| Compound | Symmetry | Case | Method | Remark | Result |
|---|---|---|---|---|---|
| Li$_{2}$ZnSnTe$_{4}$ | I-4 | point defect $\mathrm{H_{i}}$ | r²SCAN+rVV10 | - | V(host + one H atom) − V(host) 4.1 Å3; ΔM$_{tot}$ of the cell on adding one H atom 0.00 μB |
| Na3Ir4O12 | P1 | - | r²SCAN | - | magnetization M 0.00 μ_B/atom |
| GaRhO$_{3}$ | R-3 | - | HSE | - | theoretical band gap 3.35 eV |
| CaRhIn$_{2}$ | Cmcm | - | r²SCAN | - | formation energy per atom -0.63 eV atom⁻¹ |
| Sc3TlSb2Te2 | R-3m | - | r²SCAN | - | D$_{calc}$ 6.11 g/cc; energy relative to competing phases 5 meV/atom; cohesive energy per atom 4.07 eV atom⁻¹; N(E$_{F}$) 0.14 per eV per atom |
| LaOBr | P4/nmm | (001) facet | r²SCAN+rVV10 | - | specific surface energy 0.24 J/m2 |
| TlBa$_{3}$F$_{9}$ | R-3m | - | a learned potential, on a structure that the potential relaxed and DFT didn't | - | MLIP-relaxed volume (no DFT relaxation) 17.17 Å3/atom; MLIP formation energy (MLIP-relaxed structure, no DFT relaxation) -3.488 eV atom⁻¹; ΔE$_{MLIP}$ vs. competing phases (MLIP-relaxed, not DFT-relaxed) 44 meV/atom |
| AuAsTeO$_{6}$ | C2 | - | r²SCAN | - | theoretical smallest direct band-gap energy E$_{g}$,dir 1.55 eV |
| LiCaLaTeO6 | Pc | - | r²SCAN | - | D$_{calc}$ 5.54 g/cc; energy relative to competing phases 6 meV/atom; cohesive energy per atom 5.24 eV atom⁻¹ |
| CaThGeTe | P4/mmm | - | r²SCAN+rVV10 | - | volume 29.7 Å3/atom |
| ThSiO | Cmcm | (021) facet | r²SCAN | on (021), with the saddle 0.04 eV below the gas | r2SCAN activation energy for NH$_{3}$ dissociation from the gas phase 0.00 eV |
| Pr$_{7}$SBr$_{12}$ | R-3 | - | r²SCAN+rVV10 | 4f moments left out | magnetization M 0.00 μ_B/atom |
| KSc3Zr2S6 | P-3m1 | (01-12) surface | r²SCAN | - | work function Φ 3.52 eV |
| Sn$_{5}$As$_{6}$ | P-3m1 | no spin | r²SCAN | - | D$_{calc}$ 6.49 g/cc; cohesive energy per atom 3.01 eV atom⁻¹; N(E$_{F}$) 0.438 per eV per atom |
| SrZnO$_{2}$ | P3$_{1}$21 | - | r²SCAN | - | magnetization M 0.00 μ_B/atom |
| tetragonal TlF | P4/nmm | (001) facet | r²SCAN | - | specific surface energy 0.05 J/m2 |